| compound | symmetry | system | method | remark | result |
|---|---|---|---|---|---|
| tetragonal Cu₂MgSnTe₄ | I4̄ | - | r2SCAN + SOC | The undoped crystal's own electrons and holes change the coefficient by 10 μV/K or more up to 10¹⁹ per cm³ at 300 K, up to 10²⁰ at 600 K and up to 10²⁰ at 900 K, and the second set's often at heavier doping and lower temperature too. Those values, of which some even have their sign reversed, hang on the gap, and on giving electrons and holes the same relaxation time. r2SCAN usually makes a gap too narrow. HSE06 gives these bands a gap of 0.54 eV | thermopower of the undoped material at 300 K assuming DOS-proportional scattering -149 uV/K; thermopower of the undoped material at 600 K assuming DOS-proportional scattering -105 uV/K; thermopower of the undoped material at 900 K assuming DOS-proportional scattering -76 uV/K |
| orthorhombic AuAl | Pnma | - | r²SCAN | - | root-mean-square displacement of gold atoms along a at 298 K 0.102 angstrom; √⟨u_b²⟩ of Au at 298 K 0.102 angstrom; Au c-axis RMS displacement at 298 K 0.082 angstrom; root-mean-square displacement of aluminum atoms along a at 298 K 0.094 angstrom; √⟨u_b²⟩ of Al at 298 K 0.100 angstrom; Al c-axis RMS displacement at 298 K 0.098 angstrom |
| monoclinic Fe₃B₇O₁₄ | Cc | - | r2SCAN+U | - | root-mean-square displacement of Fe along one axis at 0 K 0.041 angstrom; root-mean-square displacement of B along one axis at 0 K 0.048 angstrom; root-mean-square displacement of O along one axis at 0 K 0.049 angstrom |
| tetragonal CrSnMoO₆ | P4₂nm | - | r2SCAN+U | - | mean vibrational wavenumber of the Cr sublattice 314 cm-1; mean vibrational wavenumber of the Sn sublattice 209 cm-1; mean vibrational wavenumber of the Mo sublattice 258 cm-1; mean vibrational wavenumber of the O sublattice 473 cm-1 |
| Sc2In4O9 | P-3c1 | - | r²SCAN | - | highest LO frequency of the IR-active modes 650 cm-1 |
| monoclinic Y₃SbO₃ | C2/m | - | r2SCAN + SOC | The undoped crystal's own electrons and holes change the coefficient by 10 μV/K or more up to 10¹⁸ per cm³ at 600 K and up to 10¹⁹ at 900 K, and the second set's often at heavier doping and lower temperature too. Those values hang on the gap, and on giving electrons and holes the same relaxation time. r2SCAN usually makes a gap too narrow. HSE06 gives these bands a gap of 0.95 eV | thermopower of the undoped material at 600 K assuming DOS-proportional scattering 625 uV/K; thermopower of the undoped material at 900 K assuming DOS-proportional scattering 445 uV/K |
| orthorhombic RbTbZnTe₃ | Cmcm | - | r2SCAN+rVV10 | - | root-mean-square displacement of zinc atoms along a at 298 K 0.128 angstrom; √⟨u_b²⟩ of Zn at 298 K 0.147 angstrom; Zn c-axis RMS displacement at 298 K 0.121 angstrom; root-mean-square displacement of tellurium atoms along a at 298 K 0.109 angstrom; √⟨u_b²⟩ of Te at 298 K 0.124 angstrom; Te c-axis RMS displacement at 298 K 0.117 angstrom |
| Ta2Si | I4/mcm | - | r²SCAN | without LO-TO splitting | highest optical phonon frequency at Γ 436 cm-1 |
| monoclinic LiEuP₄O₁₂ | C2/c | - | r²SCAN | - | root-mean-square displacement of lithium atoms along a at 298 K 0.123 angstrom; √⟨u_b²⟩ of Li at 298 K 0.102 angstrom; Li c-axis RMS displacement at 298 K 0.119 angstrom; root-mean-square displacement of europium atoms along a at 298 K 0.091 angstrom; √⟨u_b²⟩ of Eu at 298 K 0.079 angstrom; Eu c-axis RMS displacement at 298 K 0.083 angstrom |
| monoclinic SrCeAuTeSe₂ | C2/m | - | r2SCAN+rVV10 | - | E_above_hull 90 meV per atom; cohesive energy Ec 4.60 eV per atom; density ρ 6.81 g/cm^3 |
| cubic Ba₂CaIrO₆ | Fm3̄m | - | r²SCAN | - | mean vibrational wavenumber of the Ba sublattice 89 cm-1; mean vibrational wavenumber of the Ca sublattice 267 cm-1; mean vibrational wavenumber of the Ir sublattice 204 cm-1; mean vibrational wavenumber of the O sublattice 386 cm-1 |
| Ti4SnO10 | P-1 | electrons | r2SCAN + SOC | - | max. power factor/τ (T = 300 K) 9.9 ×10¹⁰ W/(m K² s); max. power factor/τ (T = 600 K) 23 ×10¹⁰ W/(m K² s); max. power factor/τ (T = 900 K) 31 ×10¹⁰ W/(m K² s) |
| monoclinic BaSnV₂O₈ | C2/m | - | r²SCAN | - | E_above_hull 0.0 meV per atom; cohesive energy Ec 5.72 eV per atom; density ρ 4.24 g/cm^3; SOC-corrected formation energy -2.605 eV per atom |
| Na2ZnGeO4 | Pc | - | HSE | - | ion-clamped dielectric constant 2.73; optical refractive index 1.65; birefringence δ 0.019; below-bandgap Fresnel reflectance 0.061; clamped-ion polarisability 9.24 Å³ per formula unit |
| monoclinic SrInTaO₅ | C2/c | - | r²SCAN | - | electron Fröhlich coupling constant 2.64; e⁻ polaron binding energy 149 meV; electron polaron effective mass 0.80 m0; Fröhlich α (holes) 6.37; mean longitudinal optical phonon energy 55 meV |
| monoclinic SrSnGeO₅ | C2/c | negative charge carriers (e⁻) | HSE06 + SOC | - | S (300 K, doping 1e+18 cm⁻³) -358 uV/K; S (300 K, doping 1e+19 cm⁻³) -172 uV/K; S (300 K, doping 1e+20 cm⁻³) -49 uV/K |